Computed values

Formula  Space group  Functional  Average volume per atom [Å³ per atom]
MgZrIrCo  F-43m  DFT-LDA  15